Computed values

Q: What does r2SCAN + SOC give for Cd5HgO6 (C2/m) (remark: The undoped crystal's own electrons and holes change the coefficient by 10 μV/K or more up to 10²¹ per cm³ at 300 K, up to 10²¹ at 600 K and up to 10²¹ at 900 K, and the second set's often at heavier doping and lower temperature too. Those values hang on the overlap, and on giving electrons and holes the same relaxation time. r2SCAN can close a real gap)?
A: The intrinsic conductivity per unit relaxation time (σ/τ) along the best-conducting principal axis at room temperature is 17 ×10¹⁸ per Ω m s, the intrinsic conductivity per unit relaxation time (σ/τ) along the best-conducting principal axis at T = 600 K is 22 ×10¹⁸ per Ω m s, the intrinsic conductivity per unit relaxation time (σ/τ) along the best-conducting principal axis at T = 900 K is 26 ×10¹⁸ per Ω m s, the second-highest principal conductivity over scattering time at room temperature without doping is 14 ×10¹⁸ per Ω m s, the second-highest principal conductivity over scattering time at 600 K without doping is 19 ×10¹⁸ per Ω m s and the second-highest principal conductivity over scattering time at 900 K without doping is 24 ×10¹⁸ per Ω m s.

Q: What does HSE06 + SOC give for Au2P3 (C2/m)?
A: The intrinsic conductivity per unit relaxation time (σ/τ) along the best-conducting principal axis at room temperature is 7.0 ×10¹⁸ per Ω m s, the intrinsic conductivity per unit relaxation time (σ/τ) along the best-conducting principal axis at T = 600 K is 11 ×10¹⁸ per Ω m s, the intrinsic conductivity per unit relaxation time (σ/τ) along the best-conducting principal axis at T = 900 K is 16 ×10¹⁸ per Ω m s, the second-highest principal conductivity over scattering time at room temperature without doping is 1.9 ×10¹⁸ per Ω m s, the second-highest principal conductivity over scattering time at 600 K without doping is 3.2 ×10¹⁸ per Ω m s and the second-highest principal conductivity over scattering time at 900 K without doping is 4.9 ×10¹⁸ per Ω m s.